Simulation summary

| compound | symmetry | case | experiment | method | remark | result |
|---|---|---|---|---|---|---|
| tetragonal NiIrSi | P4/nmm, No. 129 | (1 0 0) face, 12.2 Å film | - | TM | - | theoretical band-gap energy 0.0 eV |
| orthorhombic InBiSe₃ | Pnma, No. 62 | (1 0 0) face, 9.8 Å film | - | GAM | - | electron affinity 5.0 eV |
| rhombohedral SnCdPb₂Te₄ | R3m, No. 160 | (112̄0) face, 4.5 Å film | - | HISS | - | theoretical lowest direct band-gap energy E_dir 1.869 eV |
| monoclinic AlIn₂As₂Sb | Cm, No. 8 | (0 1 0) face, 6.5 Å film | - | HSE06 | - | theoretical band-gap energy 0.9 eV |
| tetragonal ordered Ba₀.₅Ca₀.₅ | P4/nmm, No. 129 | (1 1 0) face, 9.9 Å film | - | r²SCAN | - | specific surface energy 0.4 J/m2 |
| Y3ScO6 | Cmc21 | neutral F interstitial, 40-atom cell, from the pure elements | - | r²SCAN+rVV10 | - | E_f -1.2 eV |
| triclinic SrGe₂O₅ | P1̄, No. 2 | - | - | r²SCAN50 | - | theoretical largest gap near E_F 8.453 eV; theoretical electronic gap between occupied and empty levels 8.453 eV |
| α-RuP₄ | - | (0 1 0) face, 4.7 Å film | - | r²SCAN | - | ionisation energy 5.5 eV |
| tetragonal AlNi₂Hf₂Sb | I4̄2d, No. 122 | (1 0 0) face, 10.5 Å film | - | GGA-PBEsol | - | specific surface energy 2.1 J/m2 |
| Au6Ag2In | C2/m | (001) surface, 8.2 Å film | - | r²SCAN | - | specific surface energy 1.1 J/m2 |
| hexagonal Pb₃Zr₅Te | P6₃/mcm, No. 193 | - | - | vdW-DF2 | - | DOS within ~0.4 eV of E_F 0.537 states/eV per atom |
| tetragonal Au₂Ho | I4/mmm, No. 139 | - | - | r²SCAN | doubtful | DOS within ~0.2 eV of E_F 1.056 states/eV per atom; average Fermi velocity 2.738 10⁵ m/s; spin polarization near E_F -68.39 % |
| orthorhombic Ta₂Hf₂C₃N | Pmmm, No. 47 | - | - | mBEEF | - | DOS within ~0.4 eV of E_F 0.219 states/eV per atom |
| tetragonal Ni₅Fe | P4/mmm, No. 123 | (1 1 0) face, 10.4 Å film | - | HSEsol | doubtful: the run may have ended in a false, metastable or unconverged electronic or spin state | maximum spin magnetic moment on a single atom 3.405 μB |
| orthorhombic ordered Cd₀.₂₅Hg₀.₇₅S | Pmn2₁, No. 31 | Zn dopant on a Cd site, 1 in 4 | - | r²SCAN | - | a-axis lattice constant 8.326 Å; b-axis lattice constant 7.214 Å; lattice parameter c 6.808 Å; average distance from the impurity site to the 4 nearest atoms 2.358 Å; relative variation of the volume per atom -1.690 % |
| trigonal Al₃In₃P₄As₂ | P3m1, No. 156 | neutral P vacancy defect (site 3 of 4), 36-atom cell | - | DD-PBE0 | doubtful | net μ_spin per cell 1 μB |
| triclinic ZrS₂I₂ | P1̄, No. 2 | - | - | SCAN+rVV10 | - | theoretical largest gap near E_F 1.468 eV; theoretical electronic gap between occupied and empty levels 1.468 eV |
| tetragonal Pt₉MnSc₂ | P4/mmm, No. 123 | neutral N interstitial, 24-atom cell | - | PBEsol+DMFT | - | largest long-lived d-shell local moment in the paramagnetic state 3.919 μB; maximum short-time (τ = 0) d-shell moment 4.013 μB |
| Ag3AsS4 | I-42m | (100) surface, 5.6 Å film | - | GGA-PBEsol | - | electron affinity 4.3 eV |
| Fe3SnC | Pm-3m | - | - | SCAN+rVV10 | - | DOS within ~0.4 eV of E_F 0.797 states/eV per atom |
| hexagonal KS | P6̄2m, No. 189 | P dopant on a S site (site 1 of 2), 1 in 18 | - | GGA-PBEsol | - | substitution energy E_sub 1.9 eV |
| tetragonal Al₄Fe₃Mn | P4/mmm, No. 123 | Cr dopant on a Fe site (site 2 of 2), 1 in 12 | - | BEEF-vdW | - | DOS within ~0.4 eV of E_F 0.866 states/eV per atom; spin polarization near E_F -55.02 %; net μ_spin per cell 19.41 μB; maximum spin magnetic moment on a single atom 2.543 μB |
| monoclinic InNaK₂I₄ | P2/m, No. 10 | neutral K vacancy defect (site 1 of 2), 32-atom cell | - | HSE06 | - | mean radial displacement of the defect's first coordination shell (positive outward) 0.146 Å; maximum atomic displacement in the host lattice 0.388 Å |
| P₂WO₈ | - | Si dopant on a P site in a sheet, 1 in 6 | - | r²SCAN+rVV10 | doubtful: the cell isn't fully relaxed | electron work function 9.9 eV |
| Pt4Cu | I4/m | (110) surface, 12.9 Å film | - | HSE06 | - | DOS within ~0.2 eV of E_F 0.688 states/eV per atom |
| tetragonal CeS₂ | P4/nmm, No. 129 | Se dopant on a S site (8-fold site), 1 in 16 | - | MGGAC | doubtful: the cells may be in different spin or electronic states, so their differences needn't come from the stated change | net μ_spin per cell 6.352 μB |
| trigonal Zr₃S₂Te₄ | P3m1, No. 156 | Hf dopant on a Zr site (site 2 of 3), 1 in 12 | - | r²SCAN+D3(BJ) | - | substitution energy E_sub 0.2 eV |
| monoclinic ordered In₀.₃₇₅Ga₀.₆₂₅N | Pm, No. 6 | neutral N vacancy defect (site 6 of 8), 32-atom cell, from the pure elements | - | HSE06 | doubtful: it includes the strain energy of another functional's geometry | E_f 2.7 eV |
| Ag4Sn | I4/m | (110) surface, 9.2 Å film | - | r²SCAN | - | DOS within ~0.2 eV of E_F 0.290 states/eV per atom |
| orthorhombic AlCuCa | Pnma, No. 62 | (1 0 0) face, 14.0 Å film | - | GAM | - | electron work function 3.7 eV |
| orthorhombic ordered Cd₀.₅Hg₀.₅S | Pna2₁, No. 33 | P dopant on a S site (site 2 of 2), 1 in 16 | - | GGA-PBEsol | - | substitution energy E_sub 1.8 eV |
| tetragonal ordered GaP₀.₂As₀.₈ | I4̄m2, No. 119 | (1 0 0) face, 6.0 Å film | GaP0.2As0.8 (alloy, F-43m): band gap = 1.67 eV (polycrystal, 1e+17 carriers per cm³, 300 K, direct, electroreflectance) | r²SCAN+D3(BJ) | - | theoretical lowest direct band-gap energy E_dir 1.084 eV |